First-principles data

At the r2SCAN meta-GGA level, PdSc$_{2}$B$_{6}$ in Pbam, no. 55 shows a reflectance at a wavelength of 450 nm of 43 %, a reflectance at a wavelength of 550 nm of 47 %, a reflectance at a wavelength of 633 nm of 44 % and a reflectance at a wavelength of 650 nm of 43 %.